| Formula | Space group | Method | Remark | Result |
|---|---|---|---|---|
| hexagonal Pt$_2$Si$_3$ | P6$_3$/mmc, no. 194 | r2SCAN, from the optical spectrum | - | plasma energy of the free electrons 6.06 eV |
| ScRhTe | F-43m | HSE | - | calculated band gap 1.06 eV |
| rhombohedral ordered Ba$_{0.5}$Sr$_{0.5}$O | R-3m, no. 166 | vdW-DF3-opt2 | - | formation energy -2.85 eV per atom |
| orthorhombic LiSrTa$_2$O$_6$F (011) surface | Imma, no. 74 | r²SCAN | may be polar | surface energy 2.23 J/m² |